Simulation summary

AlIr (Pm-3m, no. 221), free-standing 0.64 nm thick (110) film, 3 atomic layers thick, top surface covered by an ordered oxygen overlayer at 7.9 atoms nm⁻² | RPBE on rescaled r2SCAN geometries | density of states at the Fermi level (per atom of the conductor) 0.479 states/(eV atom)
gas-phase dissociation MoCl3(NCMe)⁺ → MoCl3 + MeCN⁺, NCMe: acetonitrile | ωB97M-V//ωB97X-D3(BJ) (remark: not checked against measurements) | dissociation energy at 0 K 5.59 eV
amorphous SiO2 with 4.1 OH per nm², carrying the product of O-H* + Mo(NtBu)2(NMe2)2 → O-Mo(NtBu)2(NMe2)* + HNMe2, H2 adsorbed, 1.45 nm² cell | r2SCAN+rVV10 (remark: one patch of a glass that a learned potential made; the slab has a lower form) | shortest distance from the molecule's H to the surface's Si 3.31 Å | net Bader charge of the adsorbed molecule 0.00 e
dissociative electron ionisation of an isolated MnO(OH)2 molecule giving neutral Mn(OH)2, O⁺ and 2 outgoing electrons | PBE0-D3(BJ)//ωB97X-D3(BJ) (remark: not checked against measurements; the double hybrid and the other functionals disagree) | thermochemical threshold energy at 0 K 16.82 eV
amorphous Al2O3 with a surface fluorine density of 7.2 nm⁻², C atom (bonded to H and 2 C; one of 3 alike) of intact adsorbed pyridine, adsorbed at an areal density of 0.90/nm² | HSE06 ΔSCF on r2SCAN+rVV10 geometries (remark: not checked against measurements; one small patch, and a learned potential made the glass; the surface is metastable, as it has a lower form) | core-level C 1s binding-energy shift (relative to C bonded to H and 2 C in gaseous pyridine, 1.39 and 1.39 Å from its heavy neighbours) 1.37 eV
reaction FeH2(CO)(g) + e⁻ → FeH(CO)⁺(g) + H⁻(g) + e⁻ | ωB97M-V//ωB97X-D3(BJ) (remark: not checked against measurements; a ground state's spin is unsure) | thermochemical threshold energy at 0 K 8.85 eV
gaseous Ga(C5Me5)Me2, name: dimethyl(pentamethylcyclopentadienyl)gallium | binary-encounter-Bethe (BEB) theory on Hartree-Fock orbitals with an ωB97M-V threshold (remark: not checked against measurements) | total electron-impact ionization cross section at 50 eV 31.5 Å² | total electron-impact ionization cross section at 70 eV 33.3 Å² | total electron-impact ionization cross section at 100 eV 32.3 Å² | total electron-impact ionization cross section at 200 eV 25.6 Å² | total electron-impact ionization cross section at 500 eV 15.1 Å² | total electron-impact ionization cross section at 1000 eV 9.23 Å²
AlH3Cl + CoCl → AlH2Cl + CoHCl reaction with all species adsorbed on Al/Co-terminated CoAl(110) | rev-vdW-DF2 (remark: this method missed its lab check; the program warned about an electronic state) | activation barrier from the separately adsorbed reactants 1.43 eV